With HSE06, we obtain for Rb₂SnF₆ (space group No. 164) a calculated band gap of 7.9 eV. When Cu2O (Pn-3m) is measured, the band gap is 2.17 eV (300 K, direct). Calculations on cuprite Cu₂O with r²SCAN+rVV10 yield a calculated band gap of 0.8 eV. Calculations on Sr₂CaNbSb₃O (space group No. 62) with r2SCAN yield a calculated band gap of 1.0 eV. Calculations on K₂LiNbO₄ (space group No. 82) with r2SCAN yield a calculated band gap of 5.1 eV. Calculations on Zr₂RhIrBi₂ (space group No. 115) with HSE06 yield a calculated band gap of 1.4 eV. Calculations on Hg₂WO₄ (space group No. 15) with HSE06 yield a calculated band gap of 2.7 eV. Calculations on CsTaB₂O₆ (space group No. 8) with HSE06 yield a calculated band gap of 4.9 eV. Calculations on Na3MnO4F2 (space group C2) with HSE06 yield a calculated band gap of 3.3 eV. With DD-r²SCANH with spin-orbit coupling, we obtain for BaSbSe₂I (space group No. 19) a calculated band gap of 2.2 eV. When CdAs2 (I4122) is measured, the band gap is 1.0 eV (approximate value, crystalline). Calculations on CdAs₂ (space group No. 98) with HSE06 yield a calculated band gap of 0.9 eV. With HSE06, we obtain for LuWN₃ (space group No. 33) a calculated band gap of 2.2 eV. With HSE06, we obtain for NaSn2SbS4 (space group Cm) a calculated band gap of 0.5 eV. Calculations on WMnSb (space group No. 216) with HSE06 yield a calculated band gap of 0.3 eV. Calculations on CaCo₂Ga₉ (space group No. 191) with r2SCAN yield a calculated band gap of 0.0 eV. Calculations on Ba₂AgSb (space group No. 225) with HSE06 yield a calculated band gap of 0.5 eV. Calculations on BaHSI (space group No. 186) with HSE06 yield a calculated band gap of 4.8 eV.